Simulation summary

RPBE//r2SCAN+rVV10 gives the reaction Zr(NMe2)* + F* + Ga(NMe2)3(g) → Zr(NMe2)2* + GaF(NMe2)2(g) at a top Zr atom (originally bonded to 6 F; already out on the surface, 6.4 Å from its lattice site) on fluorinated m-ZrO2(-111) with 18.0 F/nm² (on a reconstructed surface, cell area 1.33 nm²) (remark: not checked against measurements; includes a rearrangement of the surface; the surface has many rebuilt forms, and lower ones may exist; the surface is metastable, as it has a lower form) a reaction energy of the ligand's uptake of 0.46 eV.

RPBE//r2SCAN+rVV10 predicts that the reaction Cr(acac)* + F* + Hacac(g) → Cr(acac)2* + HF(g) at a top Cr atom (originally bonded to 5 F) on CrF3(01-12), fivefold site (1.27 nm² surface cell) (remark: not checked against measurements; a state may be metastable; crowded by its periodic images) has a reaction energy of the ligand's uptake of 1.04 eV.

rev-vdW-DF2//r2SCAN+rVV10 gives the reaction Y(HCOO)* + F* + HCOOH(g) → Y(HCOO)2* + HF(g) at a top Y atom (originally bonded to 3 O and 3 F) on F-covered bixbyite Y2O3(111) with 3.1 F atoms per nm² (1.94 nm² surface cell) (remark: not checked against measurements; a state may be metastable) a reaction energy of the ligand's uptake of 0.21 eV.

RPBE//r2SCAN+rVV10 predicts that the reaction Al(acnac)2* + F* + Hacnac(g) → Al(acnac)3* + HF(g) (acnac = 4-iminopent-2-en-2-olate) at a top Al atom (originally bonded to 5 F) on α-AlF3(01-12) at its fivefold site (1.92 nm² cell) (remark: not checked against measurements; a state may be metastable) has a reaction energy of the ligand's uptake of 1.71 eV.

rev-vdW-DF2//r2SCAN+rVV10 gives the reaction AlCl3(CO)* + CO(g) → AlCl3(CO)2* at a top Al atom (originally bonded to 3 O) on adsorbate-free α-Al2O3(0001) (1.37 nm² surface cell) (remark: not checked against measurements; a state may be metastable; the last uptake includes an O atom's return to its site) a reaction energy of the ligand's uptake of -0.05 eV.

ωB97M-V//r2SCAN+rVV10 predicts that the reaction Zn(OH)* + Cl* + H2O(g) → Zn(OH)2* + HCl(g) at a top Zn atom (originally bonded to 4 Cl) on δ-ZnCl2(100) surface (1.82 nm² surface cell) (remark: not checked against measurements; a state may be metastable) has a reaction energy of the ligand's uptake of 0.48 eV.

r2SCAN+rVV10 gives the reaction Mg(OH)* + Cl* + H2O(g) → Mg(OH)2* + HCl(g) at a top Mg atom (originally bonded to 5 Cl) on (10-14) MgCl2 (1.56 nm² surface cell) (remark: not checked against measurements) a reaction energy of the ligand's uptake of 0.16 eV.

HSE06-D3(BJ)//r2SCAN+rVV10 predicts that the reaction Sc(C2H5)2* + F* + C2H6(g) → Sc(C2H5)3* + HF(g) at a top Sc atom (originally bonded to 5 F) on ScF3(100), fivefold site (1.62 nm² surface cell) (remark: not checked against measurements; includes a rearrangement of the surface) has a reaction energy of the ligand's uptake of 3.18 eV.

ωB97M-V//r2SCAN+rVV10 gives the reaction Sn(tfac)2* + F* + Htfac(g) → Sn(tfac)3* + HF(g) (tfac = trifluoroacetylacetonate) at a top Sn atom (originally bonded to 6 F) on SnF4(001) (1.65 nm² cell) (remark: not checked against measurements; a state may be metastable; crowded by its periodic images) a reaction energy of the ligand's uptake of 0.52 eV.

r2SCAN+rVV10 gives the reaction Zn* + F* + Sn(acac)2(g) → Zn(acac)* + SnF(acac)(g) at a top Zn atom (originally bonded to 5 F) on (101) ZnF2 (1.32 nm² surface cell) (remark: not checked against measurements) a reaction energy of the ligand's uptake of -0.74 eV.

HSE06-D3(BJ)//r2SCAN+rVV10 predicts that the reaction La(NMe2)* + Cl* + HNMe2(g) → La(NMe2)2* + HCl(g) at a top La atom (originally bonded to 8 Cl) on (10-10) LaCl3 (1.96 nm² surface cell) (remark: not checked against measurements) has a reaction energy of the ligand's uptake of 1.58 eV.

RPBE//r2SCAN+rVV10 predicts that the reaction Ti(CH3COO)2* + CH3COOH(g) → Ti(CH3COO)3* + H* (on O) at a top Ti atom (originally bonded to 5 O) on adsorbate-free anatase TiO2(101) (1.55 nm² surface cell) (remark: not checked against measurements; a state may be metastable) has a reaction energy of the ligand's uptake of 0.25 eV.